{"compound": "clean (1̄11)-oriented slab of monoclinic ZrO₂", "system": "reaction Zr(tfac)3* + Htfac(g) → Zr(tfac)4* + H* (on O) (tfac = trifluoroacetylacetonate) at a top Zr atom (originally bonded to 6 O), 1.33 nm² surface cell", "method": "rev-vdW-DF2//r²SCAN+rVV10", "remark": "not checked against measurements; a state may be metastable; crowded by its periodic images", "reaction energy of the ligand uptake step [eV]": -1.41}
{"compound": "gas-phase dissociation CoCp(py)⁺ → Co(py) + Cp⁺", "system": "py: pyridine", "method": "ωB97M-V//ωB97X-D3(BJ)", "remark": "not checked against measurements", "D(0 K) [eV]": 6.41}
{"compound": "SiO2 on Si0.75Ge0.25(110) strained to Si", "system": "Si dangling bond (backed by three Si, a centre of the Pb family) with added OH near the interface, 0.8 Å into the Si0.75Ge0.25 from interface 2", "method": "DFT-HSE06", "remark": "one site in one model; the site was built around H, so may be tight; a lower structure may be missing; not checked against measurements", "energy released on binding a free OH radical (positive if bound), charge 0 throughout [eV]": 4.28, "binding energy of OH (positive for bound) referenced to the free OH radical, E_F at the valence-band maximum of Si₀.₇₅Ge₀.₂₅ [eV]": 4.28, "E_b relative to an isolated OH radical (positive if bound), E_F at midgap of Si₀.₇₅Ge₀.₂₅ [eV]": 4.28, "E_b (positive = bound) vs. free OH radical, E_F = E_CBM of Si₀.₇₅Ge₀.₂₅ [eV]": 4.24}
{"compound": "bare Pd(111)", "system": "C atom (bonded to 3 H and N; one of 6 alike) of intact adsorbed HfCp(NMe2)3, coverage 0.95 per nm²", "method": "RPBE ΔSCF on r²SCAN+rVV10 geometries", "remark": "not checked against measurements", "work-function-corrected C 1s BE shift (adsorbate-free surface Φ added) relative to C coordinated to 3 H and one N in tris(dimethylamino)cyclopentadienylhafnium vapor [eV]": -0.29}
{"compound": "a-Hf₂Si₂O₅N₂", "system": "reaction Si-O + HCl → Si-Cl + H-O of one molecule with one Si-O bond, scission of a representative 1.7 Å Si–O bond, attacked Si attached to 3 O and 1 N, leaving-group O to 2 Si and 1 Hf at 121° and 127° relative to the scissile bond", "method": "r²SCAN+rVV10", "remark": "a learned potential made the glass; other bonds change too; the molecule splits at another bond first", "ZPVE contribution to the reaction energy ΔE_r (w.r.t. the gas-phase reactant and guest-free glass) [eV]": 0.15}
{"compound": "otherwise clean Si(001)-(2×1) surface", "system": "reaction F* + H* → HF(g) (recombinative desorption) at the two atoms of one dimer (Si-F and Si-H), 2.36 nm² surface cell", "method": "RPBE//r²SCAN+rVV10", "remark": "r2SCAN+rVV10 missed its lab check on barriers; a lower path may exist; no saddle was found", "E_act [eV]": 2.53}
{"compound": "alpha-Al2O3", "space_group": "R-3c", "system": "Cl on O's site next to Ga on Al's site, charge -1, atom: Al with 5 O at 1.80 to 2.01 Å and 1 Cl at 2.16 Å, 2.2 Å from the defect", "method": "PBEsol ΔSCF on r²SCAN geometries", "remark": "such values missed their lab check, which had only other elements", "Al 2p core-electron binding energy shift (ΔCEBE) relative to the pristine lattice [eV]": -0.62}
{"compound": "IrAl", "space_group": "Pm-3m", "system": "Mo on Al's site at the antiphase boundary on (110), with a shift of 1/2[1-11], after sliding sideways from the ideal structure", "method": "DFT-r2SCAN", "remark": "not checked against measurements; the guest's magnetic state differs between sites", "segregation energy at the site closest to the fault plane (negative = bound) [eV]": -1.150}
{"compound": "wurtzite ZnO with Hf on 4.17% of the cation sites and compensating vacancies on 4.17% of the cation sites", "system": "stress-free, one quasi-random Zn44Hf2O48 cell, lowest unconstrained path found for polarization reversal in 48 formula units", "method": "r²SCAN+rVV10", "remark": "not checked against measurements", "polarization switching barrier [meV per formula unit]": 65.6}
{"compound": "4H-silicon carbide", "system": "V_{Si}-Ge_{Si} complex, both defect sites at hexagonal (h) Si positions, net magnetization 2 μB in charge state 0 and 3 μB in charge state -1, with charge state 0 in a metastable structure", "method": "r²SCAN + one-dimensional multiphonon theory with HSE06 coupling", "remark": "the same atoms are lower as another defect; may be a broken-symmetry spin state; the pair isn't bound at some charges; other routes probably dominate; such values missed their lab check badly, and real capture can be far faster", "hole capture cross section by direct multiphonon emission at 300 K for the defect in charge state -1 [cm²]": 1.1e-16}
{"compound": "gallium nitride", "system": "Mg_{Ga}-Fe_{Ga} complex, charge -1, spin 5/2, about Cs symmetry, nucleus: Ga with 4 N at 1.94 to 1.95 Å, 3.18 Å from the atom with the most spin", "method": "DFT-HSE06", "⁶⁹Ga quadrupole coupling constant [MHz]": -1.37, "η_EFG": 0.28, "N↑ − N↓ in the atom's Voronoi cell [electrons]": 0.008, "atomic s spin population ρ_s (PAW sphere) [electrons]": 0.002, "local p-channel spin population (PAW-sphere projection) [electrons]": 0.004, "atomic d spin population ρ_d (PAW sphere) [electrons]": 0.003}
{"compound": "electrode reaction [TiF₃(OH)(H₂O)₂](aq) + e⁻ → [TiF₃(OH)(H₂O)₂]⁻(aq)", "method": "PBE0-D3(BJ)/SMD//B3LYP-D4 with no outer waters and a literature proton hydration energy", "remark": "the same calculation in ωB97M-V/SMD missed its lab check; the method's mean absolute error on like measurements is 0.38 V", "standard electrode potential relative to the standard hydrogen electrode (SHE) [V]": -0.87}
{"compound": "uncovered (0001) face of ruthenium", "system": "surface Ru atom (bonded to 9 Ru, and to C and Zr of the adsorbate; 0.2 Å above the adsorbate-free surface's top heavy atom) beside intact adsorbed ZrCp(NMe2)3, adsorbed at a surface density of 0.99 × 10¹⁴ per cm²", "method": "r²SCAN on r²SCAN+rVV10 geometries", "remark": "partly dissociated, with a bond stretched by over 18%", "ground-state Bader charge of Ru [e]": -0.10, "final-state Bader charge of Ru, including the core-hole charge [e]": -0.35}
{"compound": "gas-phase ion-pair formation e⁻ + YEt2(OH) → YEt2⁺ + OH⁻ + e⁻", "method": "B2GP-PLYP-D3(BJ)//ωB97X-D3(BJ)", "remark": "not checked against measurements", "thermochemical threshold at 0 K [eV]": 8.94}
{"compound": "amorphous Ga-Sn-Zn oxide (Ga:Sn:Zn = 1:2:4)", "method": "DFT-r2SCAN", "remark": "a learned potential made the glass; not checked against measurements", "mean effective mass of electrons [mₑ]": 0.243, "ε_∞": 4.08}
{"compound": "MoO₂Br₂ adsorbed on Si-terminated Mo₃Si(110) precovered with 11.8 O per nm²", "system": "surface cell area 1.35 nm²", "method": "rev-vdW-DF2", "remark": "this method missed its lab check on clean surfaces; the surface itself rearranges; the layer rearranges into a higher form than its reference, and a lower one may exist; the layer has a lower arrangement that the search missed", "energy of adsorption (negative = exothermic) [eV]": -2.17}
{"compound": "reaction AlH3(N(CH3)3)* → AlH2(N(CH3)3)* + H* on Al-terminated Al3Ta(110) precovered with 17.9 Ta per nm²", "system": "surface cell area 1.4 nm²", "method": "harmonic transition-state theory on r²SCAN+rVV10//rev-vdW-DF2", "remark": "the same calculation in rev-vdW-DF2 missed its lab check on clean surfaces' barriers; a bond is so stretched that an adsorbate may be little more than its pieces; an adsorbed state may be short-lived; it may split as it lands; no saddle, as the path falls straight to the products; may be too fast, as any rise to the separated fragments isn't counted", "base-10 logarithm of the forward reaction rate constant in s⁻¹ at 200 °C": 12.6, "base-10 logarithm of the forward reaction rate constant in s⁻¹ at 300 °C": 12.6, "base-10 logarithm of the forward reaction rate constant in s⁻¹ at 400 °C": 12.7}
{"compound": "amorphous In-Ga-Zn-O (In:Ga:Zn = 1:4:1)", "system": "Ga atom (bonded to 4 O; 3.84 Å from the defect) at an O vacancy holding one H (charge +1; as H on metal; the missing O was bonded to 1 In, 2 Ga and 1 Zn; nearest metals Ga at 1.8 Å, Zn at 2.1 Å, Ga at 2.3 Å, In at 2.4 Å and Ga at 3.5 Å)", "method": "LAK on r²SCAN geometries", "remark": "such values missed their lab check; a learned potential made the glass; the sign means little, as η is near 1", "⁷¹Ga NMR quadrupolar coupling parameter C_Q [MHz]": 19.0}
{"compound": "α-cristobalite SiO2(101) with 4.9 single silanols per nm²", "system": "O atom (in C7H9MgO3; bonded to C and O; one of 2 alike) of the adsorbed product of the step O-Mg(EtCp)* + O3 → O-Mg(EtCpO3)* (earlier: Mg(EtCp)2 binds at O-H and loses EtCp as EtCpH), coverage 0.61 per nm²", "method": "HSE06 ΔSCF on r²SCAN+rVV10 geometries", "remark": "not checked against measurements; the product may have lower forms; less sure, as electrons probably drifted into a level that the hole pulls down", "O 1s binding energy minus that of O bonded to O in gaseous O₃ [eV]": -3.56}
{"compound": "aqueous-phase Si–N bond breaking by HF in silicon nitride modeled by the Si(OH)₃-NH₂ cluster", "system": "no further explicit solvent waters, etchant at 1 M, associative pathway", "method": "LC-ωPBE-D3(BJ)/SMD//B3LYP-D4", "remark": "this method missed its lab check", "Gibbs free energy of association of the separated reactants into the reactant complex at 25 °C [kJ mol⁻¹]": -3.7, "ΔG_TS1 relative to the sum of the isolated reactants (Si–F bond making, T = 25 °C) [kJ mol⁻¹]": 16.1, "relative Gibbs energy of the intermediate adduct (25 °C, separated reactants taken as zero) [kJ mol⁻¹]": -74.3, "Gibbs energy at 25 °C of the second transition state, where the silicon–nitrogen bond breaks, referenced to infinitely separated reactants [kJ mol⁻¹]": -48.0, "Gibbs energy ΔG of the post-reactive complex relative to the reactants at infinite separation (25 °C) [kJ mol⁻¹]": -66.7}
{"compound": "transition state of the gas-phase ligand metathesis of SiF₃CH₂CH₃ with Zn(C₂H₅)₂ yielding SiF₂(CH₂CH₃)₂ and Zn(C₂H₅)F", "system": "on the singlet surface", "method": "ωB97X-D3(BJ)", "length of the forming Zn–F bond [Å]": 2.46, "Mayer bond order (MBO) of the Zn–F bond being formed": 0.09}
{"compound": "a Si vacancy near the interface of SiO2 on relaxed Si0.5Ge0.5(001)", "system": "3.3 Å into the Si0.5Ge0.5 from interface 2, at a site bonded to 2 Ge + 2 Si", "method": "DFT-r2SCAN", "remark": "one site in one model; one charge is only metastable; a nearby site is lower; a lower state of another sort isn't counted; includes a wider rearrangement of the stack; the same calculation in HSE06 missed its lab check", "ε(+1/0) − E_VBM, Si₀.₅Ge₀.₅ [eV]": -0.22}
{"compound": "amorphous In₂O₃", "system": "mean spectrum of 8 random O atoms, sample 6, generated by quenching, no defect introduced, smeared by 1 eV, energy axis anchored to the peak position measured for ZnO", "method": "r²SCAN with a full core hole", "remark": "not checked against measurements; a learned potential made the glass", "O K-edge absorption intensity at the top of peak 1 of 2 (as a cross section) [Mb]": 1.13, "O K-edge XAS intensity at the top of peak 2 of 2 (as a cross section) [Mb]": 0.68}
{"compound": "deprotonation of [Cr(C₅H₇O₂)(H₂O)₄]²⁺ in water to give [Cr(C₅H₇O₂)(OH)(H₂O)₃]⁺ and H⁺", "system": "ligand, in any protonation state: acetylacetonate", "method": "ωB97M-V/SMD//B3LYP-D4 with 12 explicit outer waters", "remark": "this method missed its lab check; the method's mean absolute error on like measurements is 1.6 log units", "dissociation constant (pKa, 25 °C)": 3.9, "standard free energy of reaction (ΔG°_r, 25 °C) [kJ mol⁻¹]": 22.2}